DFT results

rev-vdW-DF2 gives the reaction Al(acac)(CH3)2* → Al(acac)(CH3)* + CH3* on Mo(321) (acac: acetylacetonate) an Al–C distance in the transition state, breaking bond of 2.73 Å, an imaginary frequency of the transition state (magnitude, rigid slab) of 177 1/cm, a total net Bader charge of the adsorbed species in the TS geometry of -1.10 e and a ZPE correction to the forward barrier of -0.05 eV.

rev-vdW-DF2 predicts that the reaction AlH(CH3)2* → AlH(CH3)* + CH3* on Al/Co-terminated CoAl(110) precovered with 6.6 Cl per nm² (0.91 nm² cell) (remark: the barrier may be too high, as the path starts above the reactants' lowest state; further bonds break past the saddle) has an Al–C distance in the transition state, breaking bond of 2.61 Å, an imaginary frequency of the transition state (magnitude, rigid slab) of 34 1/cm, a total net Bader charge of the adsorbed species in the TS geometry of 0.29 e and a ZPE correction to the forward barrier of -0.04 eV.

rev-vdW-DF2 predicts that the reaction Al(CH3)3* → Al(CH3)2* + CH3* on Al-terminated RuAl(100) precovered with 1.2 (EtCp) per nm² (supercell area of 1.61 nm²) (remark: the barrier may be too high, as the path starts above the reactants' lowest state; the saddle has no imaginary mode on a rigid slab; the layer rearranges into a higher form than its reference, and a lower one may exist; the search may have missed a lower arrangement of the layer) has an Al–C distance in the transition state, breaking bond of 2.78 Å, a total net Bader charge of the adsorbed species in the TS geometry of -0.28 e and a ZPE correction to the forward barrier of -0.01 eV.

rev-vdW-DF2 gives the reaction AlH(CH3)2* → AlH(CH3)* + CH3* on Al/Ni-terminated NiAl(110) precovered with 3.7 (Cp) per nm² (1.64 nm² cell) (remark: the barrier may be far too high, as the path may not begin at the reactant's lowest pose) an Al–C distance in the transition state, breaking bond of 2.76 Å, an imaginary frequency of the transition state (magnitude, rigid slab) of 68 1/cm, a total net Bader charge of the adsorbed species in the TS geometry of -0.05 e and a ZPE correction to the forward barrier of 0.00 eV.

rev-vdW-DF2 gives the reaction Al(C2H5)2(Cp)* → Al(C2H5)(Cp)* + C2H5* on Al/Cu-terminated η2-CuAl(001) (axes b < c < a) an Al–C distance in the transition state, breaking bond of 2.73 Å, an imaginary frequency of the transition state (magnitude, rigid slab) of 40 1/cm, a total net Bader charge of the adsorbed species in the TS geometry of -0.47 e and a ZPE correction to the forward barrier of 0.02 eV.

rev-vdW-DF2 gives Al(CH₃)₂Cl(ads) → Al(CH₃)Cl(ads) + CH₃(ads) on Al₃Ta(110) (Al termination, I precoverage 5.7 nm⁻²) (supercell area of 1.4 nm²) (remark: the surface itself rearranges; the saddle is mainly another motion than the bond's breaking) an Al–C distance in the transition state, breaking bond of 1.95 Å, an imaginary frequency of the transition state (magnitude, rigid slab) of 16 1/cm and a total net Bader charge of the adsorbed species in the TS geometry of -0.15 e.